Computed values

NbV2In [P4/mmm] / DFT (r2SCAN) / incompressibility 113 GPa
GdCdSbO [P4/nmm] / DFT (r2SCAN) / conduction-band density-of-states effective mass 1.9 m0 / effective DOS N_c (T = 300 K) 6.4e+19 cm^-3 / gap to the next-higher conduction band in the same spin channel 0.00 eV / m_h* 0.37 m0 / m_h* (DOS) 2.7 m0 / N_v at 300 K 1.1e+20 cm^-3
ZnFeP2O7 [P-1] / r²SCAN+U / number of 2p electrons per oxygen atom in filled states 5.1 / mean energy of the filled oxygen 2p states measured from the valence band edge -4.64 eV
CaLa2Sn [P4/mmm] / DFT (r2SCAN) / real part ε_1 of the complex permittivity for 633 nm light -2.7 / imaginary part of the dielectric function at 633 nm 15